First-principles data

Formula & Space group & Theory & Exfoliation energy by the RPA [meV/Å²] \\
\hline
Zr$_2$Se$_3$S$_3$ & Pm, No. 6 & the RPA on parting layers (on PBEsol's orbitals, with r2SCAN+D4's spacing and relaxation) & 16.1 \\
Mg$_2$Ga$_2$Se$_5$ & P$\bar{3}$m1, No. 164 & the RPA on parting layers (on PBEsol's orbitals, with r2SCAN+rVV10's spacing and relaxation) & 13.3 \\
Li2CeCl6 & P-31m & the RPA on parting layers (on PBEsol's orbitals, with r2SCAN+rVV10's spacing and relaxation) & 9.1 \\
1T-HfS2 & P-3m1 & the RPA on parting layers (on PBEsol's orbitals, with r2SCAN+D4's spacing and relaxation) & 16.4 \\